| compound | symmetry | case | functional | birefringence at 1064 nm |
|---|---|---|---|---|
| cubic Na₄Zn₃V₃O₁₂Cl | P4̄3n | wavelength: 1064 | crystal optics for second-harmonic generation (r2SCAN's bands, shifted to HSE06's gap) | 0.000 |